First-principles data

According to r²SCAN + Boltzmann transport, Rh₃Li (Imm2, #44) (remark: this method missed its lab check) has a ρph along the a axis at 373 K of 9.65 μΩ cm, a phonon-limited electrical resistivity along b at 373 K of 23.9 μΩ cm, an electrical resistivity due to phonon scattering at 373 K, current along c of 15.4 μΩ cm and an orientationally averaged phonon-limited resistivity at 373 K of 14.3 μΩ cm. At the RPBE + Boltzmann transport level, HfAu3 (Pmmn) (with the a axis shorter than b) (remark: the same calculation in r2SCAN missed its lab check) shows a ρph along the a axis at 373 K of 31.1 μΩ cm, a phonon-limited electrical resistivity along b at 373 K of 20.0 μΩ cm, an electrical resistivity due to phonon scattering at 373 K, current along c of 45.9 μΩ cm and an orientationally averaged phonon-limited resistivity at 373 K of 28.9 μΩ cm. According to PBEsol + Boltzmann transport, InNi₂Lu₂ (Cmmm, #65) (in the setting with a < b) (remark: the same calculation in r2SCAN missed its lab check) has a ρph along the a axis at 373 K of 12.9 μΩ cm, a phonon-limited electrical resistivity along b at 373 K of 40.9 μΩ cm, an electrical resistivity due to phonon scattering at 373 K, current along c of 16.2 μΩ cm and an orientationally averaged phonon-limited resistivity at 373 K of 18.3 μΩ cm.